Calculations on CoNiCu (P4mm, no. 99) with DFT (r2SCAN) yield a density of states within about 0.2 eV of the Fermi level of 0.852 states/eV per atom, a spin polarisation near the Fermi level of -65.59 %, a shear modulus (Hill average) of 49.49 GPa, a Young's modulus (Hill average) of 136.7 GPa, an elastic constant C11 of 368.2 GPa and an elastic constant C12 of 76.79 GPa.
With hybrid DFT (HSE06), we obtain for the V4Mo5(110) surface (I4/mmm, no. 139) (12.9-Å-thick slab) a density of states within about 0.2 eV of the Fermi level of 0.597 states/eV per atom.
Calculations on the NbW3Mo8(010) surface (Cmmm, no. 65) (14.1-Å-thick slab) with r2SCAN+SOC yield a density of states within about 0.2 eV of the Fermi level of 0.683 states/eV per atom.
With DFT (r2SCAN), we obtain for the Sc2ZrN3(001) surface (Immm, no. 71) (14.3-Å-thick slab) a density of states within about 0.2 eV of the Fermi level of 0.281 states/eV per atom.
Calculations on a 2D form of NbMoSe2Te2 (Cm, no. 8) (thickness 1 layer) with r2SCAN+D3(BJ) yield a density of states within about 0.2 eV of the Fermi level of 0.641 states/eV per atom.
Calculations on the (110) surface of V2Pt3Zn (P4/mmm) (3.8 Å film) with BEEF-vdW yield a density of states within about 0.2 eV of the Fermi level of 1.204 states/eV per atom.
Calculations on a (110)-oriented film of ScAuAg (thickness ~7 Å, Pd replacing the outermost Ag atoms) with hybrid DFT (HSE06) yield a density of states within about 0.2 eV of the Fermi level of 0.456 states/eV per atom.
With hybrid DFT (HSE06), we obtain for the Mg4RhNi(110) surface (P4/mmm, no. 123) (6.6-Å-thick slab) (remark: doubtful) a density of states within about 0.2 eV of the Fermi level of 0.455 states/eV per atom.
Calculations on InAlTe3 (R3m) with DFT (r2SCAN) yield a density of states within about 0.2 eV of the Fermi level of 0.225 states/eV per atom.
With DFT (r2SCAN), we obtain for the Sc3Ru2Cu(110) surface (P4/mmm, no. 123) (9.1-Å-thick slab) (remark: doubtful) a density of states within about 0.2 eV of the Fermi level of 0.648 states/eV per atom.
Calculations on Ca3Mg4Y2 (P-3m1, no. 164) with DFT (r2SCAN) yield a density of states within about 0.2 eV of the Fermi level of 0.871 states/eV per atom.
Calculations on the Rh3Ga(311) surface (Pm-3m, no. 221) (11.4-Å-thick slab) with r2SCAN+SOC yield a density of states within about 0.2 eV of the Fermi level of 1.158 states/eV per atom.
With DFT-PBEsol, we obtain for the CaMgIn(001) surface (P4/nmm, no. 129) (16.4-Å-thick slab) (remark: doubtful) a density of states within about 0.2 eV of the Fermi level of 0.571 states/eV per atom.
Calculations on TaCuZn2 (P4mm) with DFT (r2SCAN) yield a density of states within about 0.2 eV of the Fermi level of 0.378 states/eV per atom and a mean Fermi velocity of 6.869 10⁵ m/s.
With r2SCAN+D3(BJ)-ATM, we obtain for CuP4 (P2_1/c, no. 14) a density of states within about 0.2 eV of the Fermi level of 0.325 states/eV per atom.
With DFT-PBEsol, we obtain for the SrRuSi2(100) surface (P2_1/m, no. 11) (9.0-Å-thick slab) a density of states within about 0.2 eV of the Fermi level of 0.425 states/eV per atom.
Calculations on the ZrRuSb(110) surface (F-43m, no. 216) (19.9-Å-thick slab) with DFT (LDA) yield a density of states within about 0.2 eV of the Fermi level of 1.210 states/eV per atom.
With DFT (r2SCAN), we obtain for CoNiCu3 (R3m, no. 160) a density of states within about 0.2 eV of the Fermi level of 0.552 states/eV per atom, a spin polarisation near the Fermi level of -40.90 % and a largest spin moment on one atom of 1.924 μB.
Calculations on the (11-20) surface of RhCo3Ni2 (P3m1) (3.8 Å film) with vdW-DF-C09 yield a density of states within about 0.2 eV of the Fermi level of 1.557 states/eV per atom, a spin polarisation near the Fermi level of -54.45 % and a largest spin moment on one atom of 1.938 μB.
With DFT-PBEsol, we obtain for the ScPd2Cu(100) surface (I4/mmm, no. 139) (4.0-Å-thick slab) a density of states within about 0.2 eV of the Fermi level of 0.615 states/eV per atom.
Calculations on CoPt2Cu (R-3m, no. 166) with DFT (LDA) yield a density of states within about 0.2 eV of the Fermi level of 0.924 states/eV per atom, a mean Fermi velocity of 3.989 10⁵ m/s, a spin polarisation near the Fermi level of -57.75 % and a largest spin moment on one atom of 1.844 μB.
With r2SCAN+D3(BJ), we obtain for CaAlSi (I4_1md, no. 109) a density of states within about 0.2 eV of the Fermi level of 0.326 states/eV per atom.
With HISS, we obtain for the Ru3RhAl4(100) surface (I4/mmm, no. 139) (6.3-Å-thick slab) (remark: doubtful) a density of states within about 0.2 eV of the Fermi level of 0.265 states/eV per atom.
Calculations on the BaIrCu(100) surface (C2/m, no. 12) (10.6-Å-thick slab) with MS1 yield a density of states within about 0.2 eV of the Fermi level of 0.554 states/eV per atom.
Calculations on the HfFePtAl(110) surface (F-43m, no. 216) (6.6-Å-thick slab) with hybrid DFT (HSE06) (remark: doubtful) yield a density of states within about 0.2 eV of the Fermi level of 0.297 states/eV per atom.
Calculations on the Hf4AuZnC2(11-20) surface (P-6m2, no. 187) (8.1-Å-thick slab) with hybrid DFT (HSE06) yield a density of states within about 0.2 eV of the Fermi level of 0.410 states/eV per atom.
With HISS+SOC, we obtain for a sheet of ZrNbSe4 (P2/m) (2 layers) a density of states within about 0.2 eV of the Fermi level of 0.353 states/eV per atom.
Calculations on the TaRh2(010) surface (Cmmm, no. 65) (11.9-Å-thick slab) with DFT-PBEsol yield a density of states within about 0.2 eV of the Fermi level of 0.572 states/eV per atom.
With DFT-PBEsol, we obtain for a (010)-oriented film of Mg3Ga2Al (~7 Å slab cut parallel to {001} of the tetragonal parent structure, with In occupying the outermost Mg sites) (remark: doubtful) a density of states within about 0.2 eV of the Fermi level of 0.422 states/eV per atom.
Calculations on the Ti2Ga(001) surface (Cmcm, no. 63) (11.3-Å-thick slab) with DFT-PBEsol yield a density of states within about 0.2 eV of the Fermi level of 1.328 states/eV per atom.
With r2SCAN+SOC, we obtain for the Hf2PdH2(101) surface (I4/mmm, no. 139) (6.1-Å-thick slab) a density of states within about 0.2 eV of the Fermi level of 0.619 states/eV per atom.
Calculations on the MoPt5Cu4(101) surface (P4/mmm, no. 123) (10.9-Å-thick slab) with optPBE-vdW yield a density of states within about 0.2 eV of the Fermi level of 0.781 states/eV per atom.